First-principles data

With PBEsol, at the ground state's structure, we obtain for CaSiF6 (space group R-3) a Ce(III) 5d level depth below EC (est.) of 2.21 eV.

With PBEsol, at the ground state's structure, we obtain for CaSiN2 (space group P212121) a Ce(III) 5d level depth below EC (est.) of 1.49 eV.

Calculations on TlCaI3 (space group Pnma) with PBEsol, at the ground state's structure yield a Ce(III) 5d level depth below EC (est.) of 1.19 eV.

With PBEsol ΔSCF estimate, we obtain for SrAlH4Cl (space group P-1) a Ce(III) 5d level depth below EC (est.) of 2.06 eV.

With PBEsol, at the ground state's structure, we obtain for Li3SrAlS4 (space group P21/m) a Ce(III) 5d level depth below EC (est.) of 1.32 eV.

Calculations on SrIBr (space group Pnma) with PBEsol ΔSCF estimate yield a Ce(III) 5d level depth below EC (est.) of 1.10 eV.

With PBEsol, at the ground state's structure, we obtain for Sr2AlH4I3 (space group P21) a Ce(III) 5d level depth below EC (est.) of 1.83 eV.